Calculated properties

[r²SCAN with HSE06 band edges] ZnInGaO4 in R3m, interstitial Mg, with the pure elements as reservoirs (remark: a lower state may be missing; not checked against measurements): formation energy with Fermi level in mid gap = -2.98 eV, most stable charge with Fermi level in mid gap = 2 e
[r²SCAN with HSE06 band edges] c-boron nitride, B-site Ti, atoms exchanged with reservoirs of the pure elements (remark: not converged with the cell's size; not checked against measurements): formation energy with Fermi level in mid gap = 5.51 eV, most stable charge with Fermi level in mid gap = 1 e
[hybrid DFT (HSE06)] rhombohedral germanium(II) telluride, Si at an interstitial site, atoms exchanged with reservoirs of the pure elements (remark: a lower state may be missing; not checked against measurements): formation energy with Fermi level in mid gap = 2.45 eV, most stable charge with Fermi level in mid gap = -1 e, formation energy with Fermi level at valence band top (charge +2) = 2.02 eV, formation energy with Fermi level at valence band top (charge -1) = 2.81 eV, formation energy with Fermi level at valence band top (charge -2) = 3.30 eV
[rev-vdW-DF2 with HSE06 band edges] ordered Hf0.5Zr0.5O2 in No. 65, Hf-site Ti, atoms exchanged with reservoirs of the pure elements (remark: not checked against measurements): formation energy with Fermi level in mid gap = 1.47 eV, most stable charge with Fermi level in mid gap = 0.00 e
[hybrid DFT (HSE06)] ceria (ceric oxide) in No. 225, Li at an interstitial site, atoms exchanged with reservoirs of the pure elements (remark: a lower state may be missing; not checked against measurements): formation energy with Fermi level in mid gap = -1.40 eV, most stable charge with Fermi level in mid gap = 1 e, formation energy with Fermi level at valence band top (charge +1) = -3.21 eV
[r²SCAN with HSE06 band edges] monoclinic hafnium(IV) oxide in No. 14, Hf-site Si, atoms exchanged with reservoirs of the pure elements (remark: not checked against measurements): formation energy with Fermi level in mid gap = 4.89 eV, most stable charge with Fermi level in mid gap = 0.00 e
[rev-vdW-DF2 with HSE06 band edges] orthorhombic germanium(II) selenide, Ge-site Sn, atoms exchanged with reservoirs of the pure elements (remark: not checked against measurements): formation energy with Fermi level in mid gap = -0.34 eV, most stable charge with Fermi level in mid gap = 0.00 e
[r²SCAN with HSE06 band edges] diamond-cubic germanium in No. 227, substitutional Cr, atoms exchanged with reservoirs of the pure elements (remark: an unsure finite-size correction; not checked against measurements): formation energy with Fermi level in mid gap = 1.80 eV, most stable charge with Fermi level in mid gap = -1 e
[r²SCAN+rVV10 with HSE06 band edges] wurtzite CdS in P63mc, B on Cd's site, with the pure elements as reservoirs (remark: not checked against measurements): formation energy with Fermi level in mid gap = 1.61 eV, most stable charge with Fermi level in mid gap = 1 e
[hybrid DFT (HSE06)] molybdenite (moly disulfide) in No. 194, Mo-site Li, atoms exchanged with reservoirs of the pure elements (remark: a hybrid suits this metal reservoir poorly; not checked against measurements): formation energy with Fermi level in mid gap = 4.50 eV, most stable charge with Fermi level in mid gap = -1 e, formation energy with Fermi level at valence band top (charge 0) = 5.10 eV, formation energy with Fermi level at valence band top (charge -1) = 5.23 eV
[r²SCAN+rVV10 with HSE06 band edges] ordered In0.75Al0.25As in No. 215, As-site C, ordered alloy, chemical potentials referenced to the elemental phases (remark: not checked against measurements): formation energy with Fermi level in mid gap = 2.97 eV, most stable charge with Fermi level in mid gap = -1 e
[rev-vdW-DF2 with HSE06 band edges] CuAu-I Ga0.5Al0.5As, Ga-site Pt, ordered alloy, chemical potentials referenced to the elemental phases (remark: not checked against measurements): formation energy with Fermi level in mid gap = 2.01 eV, most stable charge with Fermi level in mid gap = 0.00 e